Calculated properties

compound & symmetry & case & theory & remark & result \\
\hline
CH3 adsorbed on Si-terminated tetragonal MoSi2(112) & - & - & optB88-vdW//rev-vdW-DF2 & the same calculation in rev-vdW-DF2 missed its lab check on binding energies & harmonic free energy of adsorption at 10 Pa (200 °C) -1.58 eV; harmonic free energy of adsorption at 10 Pa (300 °C) -1.34 eV; harmonic free energy of adsorption at 10 Pa (400 °C) -1.11 eV \\
α-quartz SiO2 & P3221 & Ge on Si's site next to N on O's site, charge -1, atom: Ge with 1 N at 1.72 Å and 3 O at 1.78 to 1.79 Å, part of the defect & PBEsol ΔSCF on r2SCAN geometries & such values missed their lab check & core-level Ge 2p binding-energy shift (relative to Ge on Si's site at charge 0) -2.25 eV \\
adsorbate-free Co(0001) against model SiOCH (methylated a-SiO$_{2}$, 2.8 Si-bound CH$_{3}$ and 1.4 OH per square nanometre) & - & initial uptake of tricarbonyl(trimethylenemethane)ruthenium after the inhibitor bis(dimethylamino)dimethylsilane (100 Pa; a full layer wherever it stays), precursor gas at 10 Pa & transition-state theory on rev-vdW-DF2//r2SCAN+rVV10 (no better than guessing on published processes) & this method missed its lab check on sticking probabilities; first steps on ideal surfaces, not a film's selectivity; one patch of a glass that a learned potential made; the limits are for a further step that takes 1 s or no time; the slab may have a lower form; this approach missed its lab check on selectivity; uptake on Co(0001) may be too high; uptake on SiOCH may be too high & lower limit of log10 of the uptake rate on Co(0001) over that on SiOCH (150 °C) 21.5; upper limit of log10 of the uptake rate on Co(0001) over that on SiOCH (150 °C) 22.5 \\
the gas-phase silylation InCl3 + SiHCl3 → In(SiCl3)Cl2 + HCl & - & - & r2SCAN-D4//ωB97X-D3(BJ) & not checked against measurements & activation enthalpy at 298 K (from separated reactants, singlet path) 125.4 kJ/mol \\
Ir(111), with a quarter layer of O in fcc hollows (2×2) & - & C atom (bonded to 2 H and 2 C; 2.5 Å above the adsorbate-free surface's top heavy atom) of intact adsorbed Ru(EtCp)2, coverage 0.98 per nm² & PBEsol ΔSCF on r2SCAN+rVV10 geometries & not checked against measurements; partly dissociated, with a bond stretched by over 18%; the hole is probably overscreened in this small cell & core-level C 1s binding-energy shift (relative to C bonded to 2 H and 2 C in gaseous Ru(EtCp)2, after adding the adsorbate-free surface's work function) -0.01 eV \\
WO$_{2}$Cl$_{2}$* + Si* → WO$_{2}$Cl* + SiCl* on Si-terminated tetragonal WSi$_{2}$(112) & - & - & harmonic transition-state theory on r2SCAN+rVV10//rev-vdW-DF2 & the same calculation in rev-vdW-DF2 missed its lab check on barriers; the surface itself rearranges & log10 of the forward rate constant in s⁻¹ (200 °C, per site at unit coverages) 4.6; log10 of the forward rate constant in s⁻¹ (300 °C, per site at unit coverages) 6.1; log10 of the forward rate constant in s⁻¹ (400 °C, per site at unit coverages) 7.1; log10 of the backward rate constant in s⁻¹ (300 °C, per site at unit coverages) 2.0 \\
unimolecular decomposition of isolated Mo(C$_{6}$H$_{6}$)⁺ to C$_{6}$H$_{6}$ and Mo⁺ & - & - & ωB97M-V//ωB97X-D3(BJ) & not checked against measurements & dissociation energy at 0 K 2.20 eV \\
bare W(110) & - & reaction OctPO3H2 → C8H18O3P* + H* (by C-H scission; OctPO3H2 = octylphosphonic acid), 1.48 nm² cell, gas at 10 Pa & transition-state theory on r2SCAN+rVV10 & this method missed its lab check on sticking probabilities; crowded by its periodic images; with estimated vibrations & log10 of the prefactor of the reaction from the adsorbed state in s⁻¹ (250 °C) 13.3; log10 of the rate constant of the reaction from the adsorbed state in s⁻¹ (250 °C) 6.4 \\
lone titanium adatom on suspended monolayer graphene with a subnanometre one-ring pore (six C atoms removed) whose 6 edge atoms are each capped by one fluorine atom & - & - & RPBE on r2SCAN+rVV10 geometries & the same calculation in r2SCAN+rVV10 missed its lab check & energy relative to the free atom (at the transition state for passing through) -1.04 eV; energy relative to an adatom on the pristine sheet (at the transition state for passing through) 0.08 eV \\
monoclinic zirconium dioxide & - & $\mathrm{N_{O}}$, orientation average for 1×10²⁰ defects per cm³ of charge -1 on 3-coordinated O sites, excluding phonon scattering by free carriers & r2SCAN + T-matrix and Boltzmann transport & this method missed its lab check on dopants that give free carriers; the defect's scattering is probably a little low; the host's anharmonic force constants fit less well than usual & lattice thermal conductivity at 200 K 16.9 W/(m K); lattice thermal conductivity at 400 K 7.85 W/(m K); lattice thermal conductivity at 600 K 5.39 W/(m K) \\
glassy InGaZnO$_{4}$ & - & O atom (bonded to 1 In, 1 Ga and 1 Zn; 3.66 Å from the defect) (the lower in coupling of 2 such) at interstitial H (charge +1; as a hydroxyl; nearest metals Ga at 2.5 Å, Zn at 2.5 Å, Zn at 2.7 Å, Ga at 2.7 Å and Ga at 2.8 Å) & HSE06 on r2SCAN geometries & such values missed their lab check; a learned potential made the glass; includes a lasting rearrangement of the glass & quadrupole coupling C_Q of ¹⁷O 5.46 MHz \\
the gas-phase dissociation SnMeEt → SnEt + CH3 & - & - & B2GP-PLYP-D3(BJ)//ωB97X-D3(BJ) & not checked against measurements & bond dissociation energy at 0 K 2.32 eV \\
4H-silicon carbide & - & $\mathrm{B_{C}}$–$\mathrm{F_{i}}$ center, 4H polytype, charge +1, spin 1/2, on the quasi-cubic site of C, about Cs symmetry, nucleus: Si with 1 F at 1.68 Å and 3 C at 1.82 to 1.84 Å, 2.96 Å from the atom with the most spin & PBEsol on HSE06 geometries & the isotropic part lacks core polarization & isotropic ²⁹Si hyperfine coupling a -7.22 MHz; axial ²⁹Si hyperfine coupling b (A∥ = a + 2b) -1.25 MHz \\
clean (111) surface of copper & - & reaction Hf(NEtMe)4 → C12H31HfN4* + H* (by C-H scission; Hf(NEtMe)4 = tetrakis(ethylmethylamido)hafnium) at a full inhibitor layer of pyridine (bound by pyridine → C5H4N* + ½ H2; 4.7 per nm²), 1.48 nm² surface unit cell & rev-vdW-DF2//r2SCAN+rVV10 & not checked against measurements; the inhibitors move aside, over an unknown barrier & reaction energy (from the separated reactants to the adsorbed products) 1.85 eV \\
one Cd atom on a perfect, vacancy-free 1H-WSe$_{2}$ ML sheet (freestanding) & - & landing site, 81 atoms in the sheet supercell & r2SCAN+rVV10 & - & highest filled level relative to the vacuum (on the atom's side) -5.38 eV; lowest empty level relative to the vacuum (on the atom's side) -3.68 eV \\
single gas-phase pair of neutral He and Os atoms & - & lowest potential curve found, separated-atom asymptote set to zero & scalar-relativistic PBE0 & not checked against measurements; lacks spin-orbit coupling, which matters here & interaction energy (0.6 Å apart) 141.2 eV; interaction energy (0.7 Å apart) 81.86 eV; interaction energy (0.8 Å apart) 48.71 eV; interaction energy (0.9 Å apart) 29.23 eV; interaction energy (1 Å apart) 17.49 eV; interaction energy (1.1 Å apart) 10.42 eV \\